First-principles data

At the PET-OMAD-S+D3(BJ) (machine-learned potential) level, a Ge(Ga) center in orthorhombic GaNOZn (Pca2₁, no. 29) (substitution level 1/8) shows a substitution energy of 0.85 eV.
At the PET-OMAD-S (machine-learned potential) level, an Al(Pt) center in rhombohedral platinum telluride (PtTe) (R3̄m, no. 166) (substitution level 1/14) (remark: doubtful: it includes the strain energy of another functional's geometry) shows a substitution energy of -0.05 eV.
At the LDA level, a C(P) center (9-fold site) in trigonal titanium iridium phosphide (TiIrP) (P31m, no. 157) (substitution level 1/9) (remark: doubtful: it includes the strain energy of another functional's geometry) shows a substitution energy of 3.35 eV.
According to r²SCAN, a Co(Pt) center (site 4 of 5) in triclinic Pt₅Cu₃ intermetallic (P1, no. 1) (substitution level 1/15) has a substitution energy of 0.07 eV.
According to MACE-MPA-0 (machine-learned potential), an O(C) center in hexagonal C₂GeNb₄Si (P6̄m2, no. 187) (substitution level 1/8) has a substitution energy of -0.89 eV.
According to r²SCAN, Se substituting for Te (site 5 of 5) in MgCd4Te5 (R3m) (1 in 20) has a substitution energy of -0.40 eV.
According to LDA, Zn substituting for Al (next to 5 As and 1 P) in GaAl6P3As4 (C2/m) (1 in 18) (remark: doubtful: it includes the strain energy of another functional's geometry) has a substitution energy of 0.74 eV.
According to mBEEF, Ga substituting for Sn in PbSnS2 (P-1) (1 in 8) (remark: doubtful: it includes the strain energy of another functional's geometry) has a substitution energy of 0.24 eV.
At the PET-OMat-S (machine-learned potential) level, a Pt(Pd) center in hexagonal calcium palladium copper phosphide (Ca₂PdCuP₂) (P6̄m2, no. 187) (substitution level 1/4) shows a substitution energy of -0.33 eV.
At the HSE level, an Ir(Nb) center in cubic strontium aluminum niobium oxide (Sr₂AlNbO₆) (Fm3̄m, no. 225) (substitution level 1/4) (remark: doubtful: it includes the strain energy of another functional's geometry) shows a substitution energy of 8.85 eV.
At the HSE level, an Ag(Cu) center in rhombohedral CuLaO₃ (substitution level 1/8) (remark: doubtful: it includes the strain energy of another functional's geometry) shows a substitution energy of 1.95 eV.
According to AM05, a Ga(Zn) center (site 2 of 2) in rhombohedral BaPdZn₂ intermetallic (R3m, no. 160) (substitution level 1/16) (remark: doubtful: it includes the strain energy of another functional's geometry) has a substitution energy of -0.32 eV.
According to HSE, a Cl(O) center in tetragonal cadmium oxide (CdO) (I4/mcm, no. 140) (substitution level 1/16) (remark: doubtful: it includes the strain energy of another functional's geometry) has a substitution energy of 1.28 eV.
At the r²SCAN level, a Hg(Tl) center (site 1 of 4) in monoclinic S₄SiTl₄ (Cc, no. 9) (substitution level 1/16) shows a substitution energy of 1.41 eV.
At the SOGGA level, a Ru(Ga) center in L12 Fe₃Ga (Pm3̄m, no. 221) (substitution level 1/8) (remark: doubtful) shows a substitution energy of 1.65 eV.
According to HSE, a Si(Sn) center (next to 3 Au and 1 Sb) in orthorhombic gold tin antimonide (Au₂Sn₂Sb) (Cmc2₁, no. 36) (substitution level 1/12) (remark: doubtful: it includes the strain energy of another functional's geometry) has a substitution energy of 0.50 eV.
At the GGA-PBEsol level, Co substituting for Ni (9-fold site) in MgScNi (P31m) (1 in 9) shows a substitution energy of 0.44 eV.
At the PET-OMat-S (machine-learned potential) level, a Sb(Sn) center in orthorhombic La₅AuSn₂ intermetallic (Pbam, no. 55) (substitution level 1/8) shows a substitution energy of -0.76 eV.
At the r²SCAN+SOC level, a Ti(Nb) center (site 3 of 6) in triclinic niobium sulfide (Nb₃S₅) (P1, no. 1) (substitution level 1/12) (remark: doubtful: it includes the strain energy of another functional's geometry) shows a substitution energy of -0.20 eV.
At the HSE level, a Cl(Se) center (4-fold site) in orthorhombic calcium yttrium selenide (CaY₂Se₄) (Imma, no. 74) (substitution level 1/32) (remark: doubtful: it includes the strain energy of another functional's geometry) shows a substitution energy of -0.11 eV.
According to HSE, Cl substituting for O (site 1 of 2) in Zr4O (R-3) (1 in 6) has a substitution energy of 4.53 eV.
At the MACE-MPA-0 (machine-learned potential) level, a Ge(Al) center (site 1 of 2) in monoclinic indium aluminum arsenide (In₃AlAs₄) (Pm, no. 6) (substitution level 1/4) shows a substitution energy of 1.38 eV.
According to GGA-PBEsol, Al substituting for Ge in α-ThSi2-type LaGe2 (I41/amd) (1 in 20) has a substitution energy of 0.14 eV.
At the r²SCAN level, a Pb(Ti) center in tetragonal magnesium titanium oxide (MgTi₂O₄) (I4₁/amd, no. 141) (substitution level 1/8) shows a substitution energy of 5.38 eV.
According to r²SCAN, a C(N) center (site 4 of 4) in trigonal tantalum niobium nitride (TaNb₂N₃) (P3̄m1, no. 164) (substitution level 1/24) has a substitution energy of 1.21 eV.
At the rVV10 level, a Se(Br) center (site 1 of 3) in orthorhombic Br₂IZr (Amm2, no. 38) (substitution level 1/16) shows a substitution energy of 0.39 eV.
At the SevenNet-l3i5 (machine-learned potential) level, a Sn(V) center in rhombohedral lithium vanadium selenide (LiVSe₂) (R3m, no. 160) (substitution level 1/7) shows a substitution energy of 1.90 eV.
At the r²SCAN level, a Bi(Sb) center in cubic lanthanum gold antimonide (La₃Au₃Sb₄) (I4̄3d, no. 220) (substitution level 1/16) shows a substitution energy of 0.37 eV.
At the r²SCAN+rVV10 level, a P(S) center (next to 1 Mg and 3 Mn) in rhombohedral magnesium chromium manganese sulfide (Mg₂CrMn₃S₈) (R3̄m, no. 166) (substitution level 1/16) shows a substitution energy of 1.53 eV.
According to LDA, an As(Se) center (next to 3 Cd and 1 Zn) in trigonal cadmium zinc selenide (Cd₂ZnSe₃) (P31m, no. 157) (substitution level 1/18) (remark: doubtful: it includes the strain energy of another functional's geometry) has a substitution energy of 1.92 eV.
At the SG4 level, Al substituting for Sn in SnGe6 (P-1) (1 in 4) (remark: doubtful: it includes the strain energy of another functional's geometry) shows a substitution energy of 0.20 eV.
According to r²SCAN+D4, P substituting for S (site 3 of 4) in Zn8S4Se3Te (P3m1) (1 in 12) (remark: doubtful: it includes the strain energy of another functional's geometry) has a substitution energy of 2.45 eV.